DFT results

Task: estimate the DFT-r2SCAN result for Sn2ZnSr (P21/m).
Answer: Zn 3d orbital occupancy per atom 10, band center ε_3d − EF of occupied Zn states -7.82 eV, Sn 5s orbital occupancy per atom 1.6, band center ε_5s − EF of occupied Sn states -7.45 eV, Sn 5p orbital occupancy per atom 3.4 and band center ε_5p − EF of occupied Sn states -2.67 eV